Simulation summary

We ran PET-MAD-S 1.6 (machine-learned potential) on ordered Sn2.5Ge0.5C2 in R3m (remark: doubtful: it relaxed to a cell whose proportions differ from the given one's by over 8%) and found that its Voigt–Reuss–Hill shear modulus is 53.98 GPa, its E_Hill is 138.5 GPa, its elastic tensor component C11 is 187.7 GPa, its elastic tensor component C12 is 63.92 GPa, its elastic tensor component C13 is 59.38 GPa and its elastic tensor component C33 is 215.2 GPa.